Computed values

## P3₂21 SiO₂(101̄0)/P6₃mc GaN(101̄0) interface
r²SCAN+rVV10 results
work of separation (WoS): 1.55 J/m^2
interface dipole potential step ΔV: 1.48 eV